Q: What does transition-state theory on optB88-vdW//r2SCAN+rVV10 give for the reaction [C4H9O3P]H* + HfCp(NMe2)3 → [C4H9O3P]Hf(C5H5)(NMe2)2* + HNMe2 (HfCp(NMe2)3 = (cyclopentadienyl)tris(dimethylamido)hafnium) at a full inhibitor layer of butylphosphonic acid (bound by BuPO3H2 + OH* → PC4H10O3* + H2O; 3.4 per nm²) on amorphous SiO2 with 4.1 OH per nm² (1.45 nm² cell, gas at 10 Pa) (remark: not checked against measurements; from a constrained structure, not a true saddle; one patch of a glass that a learned potential made; the slab has a lower form; the top may be a constrained point on the way into the layer; with estimated vibrations)?
A: The k_B T² d ln k/dT for the reaction from the adsorbed state at 250 °C is 0.44 eV, the log10 of the first-order rate constant for reaction of the adsorbed species, in s⁻¹, at 250 °C is 6.0, the log10 of the reverse rate constant in s⁻¹ at 250 °C is -1.9 and the log10 of the reactive sticking probability at 250 °C is -4.3.

Q: What does transition-state theory on optB88-vdW//r2SCAN+rVV10 give for the reaction N-H* + Ru(EtCp)2 → N-Ru(EtCp)* + EtCpH (Ru(EtCp)2 = bis(ethylcyclopentadienyl)ruthenium) at a full inhibitor layer of CF3COOH (bound by CF3COOH + NH2* → C2O2F3* + NH3; 3.4 per nm²), less one molecule per cell, on a-Si3N4 slab terminated by NH2 (4.3 nm⁻²) and NH (4.3 nm⁻²) (surface cell area 1.16 nm², p = 10 Pa) (remark: not checked against measurements; its edge-sharing tetrahedra may be unusually reactive; one patch of a glass that a learned potential made; the slab has a lower form; with estimated vibrations)?
A: The k_B T² d ln k/dT for the reaction from the adsorbed state at 250 °C is 2.77 eV, the log10 of the first-order rate constant for reaction of the adsorbed species, in s⁻¹, at 250 °C is -13.7, the log10 of the reverse rate constant in s⁻¹ at 250 °C is 7.8, the Arrhenius activation energy for desorption of the gaseous product at 250 °C is 0.90 eV, the base-10 logarithm of the product desorption rate constant in s⁻¹ at 250 °C is 9.8 and the log10 of the reactive sticking probability at 250 °C is -22.2.

Q: What does transition-state theory on HSE06-D3(BJ)//r2SCAN+rVV10 give for the reaction O-H* + HfCl4 → O-HfCl3* + HCl at a full inhibitor layer of (dimethylamino)trimethylsilane (bound by SiMe3(NMe2) + H* → SiC3H9* + C2H7N; 2.7 per nm²) on a-Al2O3 with a surface OH coverage of 7.2 per nm² (surface cell area 1.11 nm², p = 10 Pa) (remark: not checked against measurements; one patch of a glass that a learned potential made; the slab has a lower form; with estimated vibrations)?
A: The k_B T² d ln k/dT for the reaction from the adsorbed state at 250 °C is 0.77 eV, the log10 of the first-order rate constant for reaction of the adsorbed species, in s⁻¹, at 250 °C is 5.7, the log10 of the reverse rate constant in s⁻¹ at 250 °C is 10.1 and the log10 of the reactive sticking probability at 250 °C is -3.9.

Task: estimate the transition-state theory on r2SCAN+rVV10 result for the reaction ZrCp(NMe2)3 → C11H22N3Zr* + H* (by C-H scission; ZrCp(NMe2)3 = (cyclopentadienyl)tris(dimethylamido)zirconium) on clean W(110) (surface cell area 1.13 nm², p = 10 Pa) (remark: this method missed its lab check on sticking probabilities; crowded by its periodic images; the adsorbed molecule has a nearly broken bond).
Answer: k_B T² d ln k/dT for the reaction from the adsorbed state at 250 °C 0.78 eV, log10(A / s⁻¹) for the reaction from the adsorbed state at 250 °C 10.9 and log10 of the first-order rate constant for reaction of the adsorbed species, in s⁻¹, at 250 °C 3.3

Task: estimate the transition-state theory on rev-vdW-DF2//r2SCAN+rVV10 result for the reaction HfCl4 → HfCl3* + Cl* at a full inhibitor layer of pyridine (bound by pyridine → C5H4N* + ½ H2; 4.6 per nm²) on bare Mo(110) (1.54 nm² cell, gas at 10 Pa) (remark: not checked against measurements; with estimated vibrations).
Answer: k_B T² d ln k/dT for the reaction from the adsorbed state at 250 °C 1.27 eV, log10 of the first-order rate constant for reaction of the adsorbed species, in s⁻¹, at 250 °C 0.9 and log₁₀ of the forward reaction rate per surface site (s⁻¹) at 250 °C, back reaction ignored -10.3

Q: What does transition-state theory on optB88-vdW//r2SCAN+rVV10 give for the reaction SiH2(NEt2)2 → SiH(NEt2)2* + H* (SiH2(NEt2)2 = bis(diethylamino)silane) at a full inhibitor layer of aniline (bound by aniline → C6H6N* + ½ H2; 1.9 per nm²) on bare Ru(0001) (1.57 nm² cell, gas at 10 Pa) (remark: not checked against measurements; with estimated vibrations)?
A: The k_B T² d ln k/dT for the reaction from the adsorbed state at 250 °C is 0.05 eV, the log10 of the first-order rate constant for reaction of the adsorbed species, in s⁻¹, at 250 °C is 12.6, the log10 of the reverse rate constant in s⁻¹ at 250 °C is 12.1 and the log10 of the reactive sticking probability at 250 °C is 0.0.